Computed values

According to rev-vdW-DF2, the fragmentation Ta(HF)NF₂(a) → TaNF₂(a) + HF(a) on (101̄1)-oriented ε-TaN with nitrogen termination (remark: freeing the products takes more than this barrier; a reactant or product has no intact minimum; further bonds break past the saddle) has a stretched Ta-F bond length in the TS geometry (bond breaking) of 3.12 Å, a rigid-slab imaginary frequency at the first-order saddle point, given as a positive number of 53 cm-1, a net Bader charge on the adsorbate in the activated complex of -0.58 e and a ΔZPE‡ (forward) of -0.02 eV.

At the rev-vdW-DF2 level, the reaction TaF5* + SiCl3* → TaF4* + SiCl3F* on Si-terminated TaSi2(10-12) (remark: further bonds break past the saddle) shows a stretched Ta-F bond length in the TS geometry (bond breaking) of 2.20 Å, a TS F···Si distance (bond formation) of 1.80 Å, a rigid-slab imaginary frequency at the first-order saddle point, given as a positive number of 17 cm-1, a net Bader charge on the adsorbate in the activated complex of -0.78 e and a ΔZPE‡ (forward) of -0.01 eV.

According to rev-vdW-DF2, the reaction TaF* + H* → Ta* + HF* on Al-terminated Al₃Ta(110) (remark: the saddle is only one stage's, and another may be higher; DFT didn't follow the whole path) has a stretched Ta-F bond length in the TS geometry (bond breaking) of 3.70 Å, a TS F···H distance (bond formation) of 0.95 Å, a rigid-slab imaginary frequency at the first-order saddle point, given as a positive number of 40 cm-1, a net Bader charge on the adsorbate in the activated complex of -0.49 e and a ΔZPE‡ (forward) of 0.06 eV.